| compound | symmetry | system | functional | result | measured |
|---|---|---|---|---|---|
| α-lithia | - | pressurized to 3 GPa | r2SCAN | lattice parameter a 4.526 Å; ρ_calc 2.140 g cm⁻³; avg. NN distance r_NN 1.960 Å; d_min(Li–first shell) 1.960 Å; longest Li–neighbour distance in the first coordination sphere 1.960 Å; relative change in volume ΔV/V_0 -3.001 % | Li2O (Fm-3m) at ambient pressure: density 2.02 g/cm³; Li2O (fluorite, Fm-3m) at ambient pressure: a = 4.61 Å |
| Cd5SSe4 | I-4m2 | - | PET-OMAD-S (machine-learned potential) | bulk modulus K 53 GPa | - |
| cubic Li2CuBi | #225 | - | vdW-DF-cx | ΔH_f -0.17 eV per atom | - |
| SrCaGaTaO6 | I-4 | +1.2% biaxial strain in the (001) plane | PBE0@PBE | calculated VBM–CBM gap 6.78 eV | - |
| ordered WSe1.5S0.5 | - | nanosheet, uniaxial Δa/a_0 = +2%, with a the shortest lattice vector | HSE06@PBE | electron affinity 3.42 eV | - |
| tetragonal Eu6Hf3Zr2S16 | #139 | - | PBE+U | ΔH_f -1.99 eV per atom | - |
| monoclinic BiAsN2F2 | #15 | - | PBE0@PBE | calculated minimum direct energy gap 3.929 eV | - |
| orthorhombic Zr3N2O3 | #36 | -0.75% (001) biaxial strain | PET-OMAD-S+D3(BJ) (machine-learned potential) | energy relative to the unstrained structure 1.876 meV/atom; direction-averaged in-plane stress σ_ip (positive for tension) -2.845 GPa | - |